Computed values

## hexagonal close-packed zinc, biaxially strained by +2.25% in the (11$\bar{2}$0) plane
DFT (LDA) results
lowest zone-centre optic mode frequency (negative when imaginary): 70.33 cm-1

## yttrium tantalate (YTaO$_4$) (I$\bar{4}$m2, no. 119), biaxially strained by +0.8% in the (001) plane
HSE06@PBE results
calculated band gap: 4.33 eV
expt.: unstrained YTaO4 (phase not stated): optical gap = 5.0 eV (luminescence excitation spectrum)